Calculated properties

When a cobalt-for-magnesium substitution in cubic magnesium oxide (Fm-3m) (charge 0, spin 3/2, about D2h symmetry, nucleus: Mg with 6 O at 2.09 to 2.10 Å, 4.21 Å from the atom with the most spin, mean of 6 alike) is calculated with DD-PBE0 on HSE06 geometries (remark: the isotropic part lacks core polarization), the isotropic hyperfine constant a(²⁵Mg) is -0.49 MHz and the anisotropic ²⁵Mg hyperfine coupling constant b (A∥ = a + 2b) is -0.10 MHz.